Computed values

formula & case & theory & remark & result \\
\hline
silicon (100) surface (2×1) whose dimers each carry one hydrogen atom and one OH group, with all the groups on the same side of the row & O atom (in C5H8O2; bonded to C, and to Si of the surface; accepting an H bond from O) of reacted acetylacetone (enol) (inserted into a surface Si-Si bond), adsorbed at an areal density of 0.85/nm² & r²SCAN+rVV10 & other products may be lower & bond length O-C 1.44 Å; bond length O-Si (to the surface) 1.65 Å; hydrogen-bond length from H to its acceptor (accepted from O) 1.76 Å; height above the adsorbate-free surface's top heavy atom -0.2 Å \\
dried amorphous SiO2, with strained, exposed Si and 1.4 free OH per nm² & O atom (in C3H9HfO3; bonded to C and Hf; accepting an H bond from O; one of 2 alike) of reacted Hf(OMe)4 (split into C3H9HfO3 (on O and Si) and CH3O (on Si)), coverage 0.69 per nm² & r²SCAN+rVV10 & one small patch, and a learned potential made the glass; the surface is metastable, as it has a lower form; other products may be lower & bond length O-C 1.40 Å; bond length O-Hf 1.99 Å; hydrogen-bond length from H to its acceptor (accepted from O) 1.79 Å; height above the adsorbate-free surface's top heavy atom -0.4 Å \\
Ru(0001) (clean surface) & O atom (in CO; bonded to C; one of 2 alike) of the adsorbed product of the step W(CO)5* → W(CO)4* + CO* (earlier: W(CO)6 dissociates at its bond to CO), adsorbed at an areal density of 0.99/nm² & r²SCAN+rVV10 & the product may have lower forms & bond length O-C 1.15 Å; height above the adsorbate-free surface's top heavy atom 3.1 Å \\
Cu(111) (clean surface) & O atom (bonded to C, and to Cu of the surface) of intact adsorbed EtCOOH, adsorbed at an areal density of 1.14/nm² & r²SCAN+rVV10 & - & bond length O-C 1.23 Å; bond length O-Cu (to the surface) 2.06 Å; height above the adsorbate-free surface's top heavy atom 2.1 Å \\